| Formula | Space group | Theory | Remark | Alloy formation enthalpy from the Pm-3m parent compounds Hf3NbO and Hf3TaO [meV atom⁻¹] |
|---|---|---|---|---|
| Nb2TaHf9O3 | #164 | OFR2 | doubtful: it includes the strain energy of another functional's geometry | -0.165 |